When ordered Ba0.5Ca0.5Ga2O4 (space group P-31m) is calculated with r2SCAN, the occupation n_2p per O atom is 5.1 and the centre of gravity of the occupied O 2p states with respect to the top of the valence band is -1.92 eV.
We ran r2SCAN on Rb2ZnSi2O6 (space group C2221) and found that its occupation n_2p per O atom is 5.2 and its centre of gravity of the occupied O 2p states with respect to the top of the valence band is -2.40 eV.
When MoNbMnO6 (space group P4_2nm) is calculated with r2SCAN+U, the occupation n_3d per Mn atom is 5.1, the centre of gravity of the occupied Mn 3d states with respect to the top of the valence band is -2.74 eV, the occupation n_4d per Nb atom is 2.5, the centre of gravity of the occupied Nb 4d states with respect to the top of the valence band is -5.27 eV, the occupation n_4d per Mo atom is 3.5 and the centre of gravity of the occupied Mo 4d states with respect to the top of the valence band is -4.75 eV.
When GdRaCl5 (space group C2/c) is calculated with r2SCAN+rVV10, the occupation n_5d per Gd atom is 1.6, the occupation n_4f per Gd atom is 7.1, the centre of gravity of the occupied Gd 4f states with respect to the top of the valence band is -3.73 eV, the occupation n_3p per Cl atom is 5.6 and the centre of gravity of the occupied Cl 3p states with respect to the top of the valence band is -1.70 eV.
We ran r2SCAN+rVV10 on Ba4IrAu (space group C2/c) and found that its occupation n_5p per Ba atom is 6.0, its barium 5p band centre (filled states only, Fermi level at zero) is -14.08 eV, its occupation n_5d per Ir atom is 8.9, its iridium 5d band centre (filled states only, Fermi level at zero) is -1.90 eV, its occupation n_5d per Au atom is 9.8 and its gold 5d band centre (filled states only, Fermi level at zero) is -4.80 eV.
When Zn6Au12Ge (space group R-3) is calculated with r2SCAN, the occupation n_4p per Ge atom is 3.0 and the germanium 4p band centre (filled states only, Fermi level at zero) is -3.91 eV.
When IrGdRb2O6 (space group Fm-3m) is calculated with r2SCAN, the occupation n_5d per Ir atom is 5.9, the iridium 5d band centre (filled states only, Fermi level at zero) is -5.73 eV, the occupation n_2p per O atom is 4.9 and the oxygen 2p band centre (filled states only, Fermi level at zero) is -2.66 eV.
We ran r2SCAN on LaCaSi2 (space group Pmc2_1) and found that its occupation n_5d per La atom is 2.4, its lanthanum 5d band centre (filled states only, Fermi level at zero) is -2.11 eV, its occupation n_4f per La atom is 0.1, its lanthanum 4f band centre (filled states only, Fermi level at zero) is -1.75 eV, its occupation n_3p per Si atom is 3.1 and its silicon 3p band centre (filled states only, Fermi level at zero) is -2.76 eV.